Computed values

Compound & Case & Theory & Mean length of its O-Hf bonds to the surface before the kick [Å] & net Bader charge of the kicked oxygen atom prior to recoil [e] & Average net atomic charge (Bader) per Hf atom bonded to it before the recoil is applied [e] \\
\hline
chlorinated m-HfO2(-111) with 2.3 terminal Cl and 6.9 bridging Cl per nm² & recoil ejection of O from the surface, recoil of an O lying 2.20 Å below the topmost atom (3 O-Hf bonds to the surface) at 50° to the outward normal, random open azimuth, 1.31 nm² supercell at 0 K & r2SCAN & 2.03 & -1.25 & 2.57 \\